| Compound | Space group | Functional | Calculated density [g cm⁻³] | Average nearest-neighbor distance [Å] | Lattice constant a [Å] | c-axis lattice parameter [Å] | ⟨dNN⟩ (In site, 6-fold coordination) [Å] |
|---|---|---|---|---|---|---|---|
| trigonal SnInSb | P3m1 | PBEsol | 6.930 | 2.999 | 4.249 | 5.445 | 3.096 |